At the PET-OMat-S (machine-learned potential) level, Tl2Ga2SeTe3 (space group Cmmm, orthorhombic) shows a formation energy from the elements of -0.42 eV/atom.
According to BLYP, Ta2NbSi6 (space group C222, orthorhombic) (remark: doubtful: it includes the strain energy of another functional's geometry) has a formation energy from the elements of -0.11 eV/atom.
At the DFT (LDA) level, In2AlBi3 (space group P3m1) (remark: doubtful: it includes the strain energy of another functional's geometry) shows a formation energy from the elements of 0.06 eV/atom.
According to DFT-PBEsol, Cs2NaBr3 (space group P-3m1, trigonal) has a formation energy from the elements of -1.79 eV/atom.
According to DFT (LDA), YGa4N5 (space group Immm, orthorhombic) (remark: doubtful: it includes the strain energy of another functional's geometry) has a formation energy from the elements of -0.59 eV/atom.
According to DFT-PBE, Ni21In2P6 (space group Fm-3m, cubic) has a formation energy from the elements of -0.41 eV/atom.
At the PET-OMat-S (machine-learned potential) level, VSe (space group P6_3mc, hexagonal) shows a formation energy from the elements of -0.27 eV/atom.
According to DFT (LDA), SbB2N3 (space group P-3m1, trigonal) (remark: doubtful: it includes the strain energy of another functional's geometry) has a formation energy from the elements of -0.10 eV/atom.
According to DFT-PBE, Ge2BiGa3S8 (space group C222, orthorhombic) has a formation energy from the elements of -0.28 eV/atom.
At the DFT-PBEsol level, LiAgTa2O6 (space group R3, rhombohedral) shows a formation energy from the elements of -2.40 eV/atom.
At the DFT-PBEsol level, IrCo2 (space group I4/mcm) shows a formation energy from the elements of 0.45 eV/atom.
According to SevenNet-l3i5 (machine-learned potential), NiAs-type RhBi has a formation energy from the elements of -0.20 eV/atom.